First-principles data

intermediate in the aqueous cleavage of the Si-N bond of Si(NH2)2(OH)-NHSiH3 (a cluster model of silicon nitride) by F⁻, no further explicit waters, etchant at 1 mol/L, associative path; at this point: adduct | B3LYP-D4/C-PCM | Si-N distance (bond to the leaving group): 1.766 Å | Si-F distance (new bond): 1.805 Å | angle between the new bond and the bond to the leaving group: 86 degrees
fifth intermediate in the aqueous cleavage of the Si-N bond of SiF3-N(SiH3)2 (a cluster model of silicon nitride) by H2O2 (keeping its O-O bond), 3 further explicit waters, etchant at 1 mol/L, associative path; at this point: adduct | B3LYP-D4/C-PCM | Si-N distance (bond to the leaving group): 1.968 Å